DFT results

chromium iron nitride Cr2FeN [P63/mmc, No. 194] by PET-OMat-S (machine-learned potential) => lowest zone-centre optic mode frequency (negative when imaginary) 46.43 1/cm
Fe2Pd3Ni3 intermetallic [Pm, No. 6] by EAM (force field) => lowest zone-centre optic mode frequency (negative when imaginary) 33.20 1/cm
Mo3TaC2N2 [R-3m, No. 166] by PET-OMat-S (machine-learned potential) => lowest zone-centre optic mode frequency (negative when imaginary) 22.58 1/cm
C28H24N2O4S4 [P-1], at 1 GPa by r2SCAN+D3(BJ) => lowest zone-centre optic mode frequency (negative when imaginary) 50.92 1/cm